First-principles data

| Crystal | Space group | Theory | Result | measured |
|---|---|---|---|---|
| Lu₃TaO₇ (lutetium tantalum oxide) | Cmcm, orthorhombic | HSE06 hybrid DFT | optical dielectric constant 4.14; refractive index 2.04; Δn 0.010; normal-incidence reflectance below the band gap 0.116; electronic polarizability volume 16.8 Å³ per formula unit | - |
| SrPtF6 | P-31c | r2SCAN meta-GGA | optical dielectric constant 2.36; vibrational part of the static dielectric constant 2.51; refractive index 1.54; Δn 0.031; normal-incidence reflectance below the band gap 0.045; electronic polarizability volume 9.35 Å³ per formula unit | - |
| YWN3 | P21/m | r2SCAN meta-GGA | optical dielectric constant 6.65; vibrational part of the static dielectric constant 12.4; refractive index 2.58; Δn 0.314; normal-incidence reflectance below the band gap 0.195; electronic polarizability volume 12.2 Å³ per formula unit | - |
| LaAlTe₂ (lanthanum aluminum telluride) | Pm, monoclinic | r2SCAN and r2SCAN+rVV10 | optical dielectric constant 15.8; vibrational part of the static dielectric constant 6.90; refractive index 3.98; Δn 0.956; normal-incidence reflectance below the band gap 0.358; electronic polarizability volume 23.3 Å³ per formula unit | - |
| InTaO4 | Pnc2 | r2SCAN meta-GGA | optical dielectric constant 4.56; vibrational part of the static dielectric constant 14.1; refractive index 2.14; Δn 0.078; normal-incidence reflectance below the band gap 0.131; electronic polarizability volume 9.42 Å³ per formula unit | - |
| Ca1 Ga2 O6 Te1 | C2/c, monoclinic | HSE06 hybrid DFT | optical dielectric constant 3.65; refractive index 1.91; Δn 0.128; normal-incidence reflectance below the band gap 0.098; electronic polarizability volume 15.1 Å³ per formula unit | - |
| Y₂MnSnO₆ (yttrium manganese tin oxide) | R3, rhombohedral | HSE06 hybrid DFT | optical dielectric constant 3.86; refractive index 1.96; Δn 0.044; normal-incidence reflectance below the band gap 0.106; electronic polarizability volume 15.3 Å³ per formula unit | - |
| F2 Na2 O8 Si1 U2 | I4₁/amd, tetragonal | HSE06 hybrid DFT | optical dielectric constant 2.73; refractive index 1.65; Δn 0.049; normal-incidence reflectance below the band gap 0.060; electronic polarizability volume 19.5 Å³ per formula unit | - |
| Cr2 Mn1 O8 Te1 | Cmmm, orthorhombic | HSE06 hybrid DFT | optical dielectric constant 5.61; refractive index 2.37; Δn 0.297; normal-incidence reflectance below the band gap 0.165; electronic polarizability volume 17.6 Å³ per formula unit | - |
| SrZnF₄ (strontium zinc fluoride) | Cmc2₁, orthorhombic | r2SCAN meta-GGA | optical dielectric constant 2.28; vibrational part of the static dielectric constant 8.64; refractive index 1.51; Δn 0.027; normal-incidence reflectance below the band gap 0.041; electronic polarizability volume 5.87 Å³ per formula unit | SrZnF4 (I41/a): refractive index = 1.455 (at 589 nm) |
| Ag₂Nb₄O₁₁ (silver niobium oxide) | R3̄c, rhombohedral | HSE06 hybrid DFT | optical dielectric constant 5.77; refractive index 2.40; Δn 0.107; normal-incidence reflectance below the band gap 0.170; electronic polarizability volume 30.2 Å³ per formula unit | - |
| B3 Cd1 K1 O6 | C2/c, monoclinic | HSE06 hybrid DFT | optical dielectric constant 2.49; refractive index 1.58; Δn 0.111; normal-incidence reflectance below the band gap 0.050; electronic polarizability volume 11.3 Å³ per formula unit | - |